DFT results

cubic cesium hexachloroselenate (space group Fm3̄m) / HSE06 / theoretical direct band gap 3.50 eV / theoretical SOC-corrected band gap 3.26 eV
KBeCl3 (space group C2/m) / HSE06 / theoretical direct band gap 7.33 eV / theoretical SOC-corrected band gap 7.23 eV
tetragonal TlCuFeSe₂ (space group I4̄m2) / HSE06 / theoretical direct band gap 1.83 eV
monoclinic Ca₆Se₅ (space group C2/m) / HSE06 / theoretical direct band gap 0.99 eV / theoretical SOC-corrected band gap 0.89 eV
monoclinic Na₂MgHfTe₄ (space group P2/m) / r2SCAN+rVV10 / theoretical direct band gap 0.55 eV / theoretical SOC-corrected band gap 0.28 eV
monoclinic strontium ferrate(IV) (space group C2/m) / HSE06 / theoretical direct band gap 3.82 eV
CsKBi2O4 (space group C2) / HSE06 / theoretical direct band gap 3.20 eV / theoretical SOC-corrected band gap 3.09 eV / theoretical direct band gap with SOC 3.11 eV
tetragonal Rb₅CuO₂Te (space group P4/mmm) / HSE06 / theoretical direct band gap 2.22 eV / theoretical SOC-corrected band gap 2.16 eV / theoretical direct band gap with SOC 2.19 eV